We ran LAK on r2SCAN geometries on the metal atom (of those within 4 Å) whose 1s level changes most at an O vacancy (charge +2) in amorphous In-Ga-Zn oxide (In:Ga:Zn = 3:1:1) (remark: such values missed their lab check; a learned potential made the glass; some sites include a lasting rearrangement of the glass) and found that its size of the quadrupole coupling C_Q of ⁶⁷Zn (mean over 8 sites where that is Zn) is 42.1 MHz, its size of the quadrupole coupling C_Q of ⁶⁷Zn (lowest of 8 sites where that is Zn) is 22.3 MHz, its size of the quadrupole coupling C_Q of ⁶⁷Zn (highest of 8 sites where that is Zn) is 52.6 MHz, its scatter (1σ) of the size of the quadrupole coupling C_Q of ⁶⁷Zn (over 8 sites where that is Zn) is 10.7 MHz, its size of the quadrupole coupling C_Q of ⁶⁷Zn (mean over the 3 sites where it's bonded to 3 O) is 48.5 MHz and its size of the quadrupole coupling C_Q of ⁶⁷Zn (mean over the 5 sites where it's bonded to 4 O) is 38.3 MHz.